## C17H13N3O [P-1]
r2SCAN+rVV10 results
mean Bader basin volume V_Bader of C: 10.2 Å3
mean Bader basin volume V_Bader of H: 6.6 Å3
mean Bader basin volume V_Bader of O: 18.9 Å3
mean Bader basin volume V_Bader of N: 14.1 Å3

## Mo3Fe [Cmmm]
r2SCAN results
mean Bader basin volume V_Bader of Mo: 15.4 Å3
mean Bader basin volume V_Bader of Fe: 12.8 Å3

## RbZnAlAs2 [Cmme]
r2SCAN+rVV10 results
mean Bader basin volume V_Bader of Rb: 29.1 Å3
mean Bader basin volume V_Bader of Zn: 18.9 Å3
mean Bader basin volume V_Bader of Al: 7.5 Å3
mean Bader basin volume V_Bader of As: 38.7 Å3

## Ba8Cu3In4N5 [Immm]
r2SCAN+rVV10 results
mean Bader basin volume V_Bader of Ba: 27.3 Å3
mean Bader basin volume V_Bader of Cu: 19.3 Å3
mean Bader basin volume V_Bader of In: 34.7 Å3
mean Bader basin volume V_Bader of N: 16.3 Å3

## TiNbCuAu [P4mm]
r2SCAN results
mean Bader basin volume V_Bader of Ti: 10.7 Å3
mean Bader basin volume V_Bader of Nb: 18.1 Å3
mean Bader basin volume V_Bader of Cu: 13.6 Å3
mean Bader basin volume V_Bader of Au: 21.1 Å3

## K3Ag3CdBr8 [R-3m]
r2SCAN+rVV10 results
mean Bader basin volume V_Bader of K: 21.3 Å3
mean Bader basin volume V_Bader of Ag: 20.6 Å3
mean Bader basin volume V_Bader of Cd: 17.4 Å3
mean Bader basin volume V_Bader of Br: 36.4 Å3

## CaBeTeO5 [C2/c]
r2SCAN results
mean Bader basin volume V_Bader of Ca: 11.8 Å3
mean Bader basin volume V_Bader of Be: 1.5 Å3
mean Bader basin volume V_Bader of Te: 8.2 Å3
mean Bader basin volume V_Bader of O: 13.9 Å3

## phosphophyllite (Zn2Fe(PO4)2·4H2O)
r2SCAN+U results
mean Bader basin volume V_Bader of Zn: 10.4 Å3
mean Bader basin volume V_Bader of Fe: 9.8 Å3
mean Bader basin volume V_Bader of H: 1.8 Å3
mean Bader basin volume V_Bader of P: 2.8 Å3
mean Bader basin volume V_Bader of O: 15.5 Å3

## LaTa2Co9 [R-3m]
r2SCAN results
mean Bader basin volume V_Bader of La: 18.2 Å3
mean Bader basin volume V_Bader of Ta: 15.0 Å3
mean Bader basin volume V_Bader of Co: 12.6 Å3

## TiTe5 [Cm]
r2SCAN+rVV10 results
mean Bader basin volume V_Bader of Ti: 11.0 Å3
mean Bader basin volume V_Bader of Te: 34.8 Å3

## La2AuAlTe5 [Cmc21]
r2SCAN+rVV10 results
mean Bader basin volume V_Bader of La: 23.3 Å3
mean Bader basin volume V_Bader of Au: 25.4 Å3
mean Bader basin volume V_Bader of Al: 8.3 Å3
mean Bader basin volume V_Bader of Te: 38.9 Å3

## BiSc4Te3 [Cmmm]
r2SCAN+rVV10 results
mean Bader basin volume V_Bader of Bi: 39.6 Å3
mean Bader basin volume V_Bader of Sc: 12.6 Å3
mean Bader basin volume V_Bader of Te: 38.1 Å3

## half-Heusler LiMgBi [F-43m]
r2SCAN+rVV10 results
mean Bader basin volume V_Bader of Li: 4.2 Å3
mean Bader basin volume V_Bader of Mg: 8.5 Å3
mean Bader basin volume V_Bader of Bi: 64.2 Å3

## Pd2TeSe3 [C2/m]
r2SCAN+rVV10 results
mean Bader basin volume V_Bader of Pd: 16.5 Å3
mean Bader basin volume V_Bader of Te: 25.2 Å3
mean Bader basin volume V_Bader of Se: 22.6 Å3

## KPuVBr6 [P-31c]
r2SCAN+U results
mean Bader basin volume V_Bader of K: 23.0 Å3
mean Bader basin volume V_Bader of Pu: 21.7 Å3
mean Bader basin volume V_Bader of V: 12.5 Å3
mean Bader basin volume V_Bader of Br: 41.5 Å3

## CoRhGa2 [P4/mmm]
r2SCAN results
mean Bader basin volume V_Bader of Co: 12.2 Å3
mean Bader basin volume V_Bader of Rh: 16.1 Å3
mean Bader basin volume V_Bader of Ga: 11.2 Å3

## Ce3Nd5N8 [R-3m]
r2SCAN results
mean Bader basin volume V_Bader of Ce: 17.9 Å3
mean Bader basin volume V_Bader of Nd: 17.8 Å3
mean Bader basin volume V_Bader of N: 15.7 Å3

## KUS3 [Pm-3m]
r2SCAN+rVV10 results
mean Bader basin volume V_Bader of K: 23.0 Å3
mean Bader basin volume V_Bader of U: 18.1 Å3
mean Bader basin volume V_Bader of S: 32.4 Å3

## Hf2TiPd4As4 [Pm]
r2SCAN results
mean Bader basin volume V_Bader of Hf: 13.7 Å3
mean Bader basin volume V_Bader of Ti: 10.8 Å3
mean Bader basin volume V_Bader of Pd: 18.0 Å3
mean Bader basin volume V_Bader of As: 20.7 Å3

## NiAs-type PdSb
r2SCAN results
mean Bader basin volume V_Bader of Pd: 18.5 Å3
mean Bader basin volume V_Bader of Sb: 22.8 Å3

## RbNbV2O8 [Pnma]
r2SCAN results
mean Bader basin volume V_Bader of Rb: 27.2 Å3
mean Bader basin volume V_Bader of Nb: 8.9 Å3
mean Bader basin volume V_Bader of V: 7.7 Å3
mean Bader basin volume V_Bader of O: 17.0 Å3

## V5WMo2 [Pbam]
r2SCAN results
mean Bader basin volume V_Bader of V: 11.4 Å3
mean Bader basin volume V_Bader of W: 19.9 Å3
mean Bader basin volume V_Bader of Mo: 18.4 Å3

## MnCo3 [I4/mmm]
r2SCAN results
mean Bader basin volume V_Bader of Mn: 10.8 Å3
mean Bader basin volume V_Bader of Co: 12.0 Å3

## Au4Be3 [I4/mmm]
r2SCAN results
mean Bader basin volume V_Bader of Au: 21.8 Å3
mean Bader basin volume V_Bader of Be: 2.4 Å3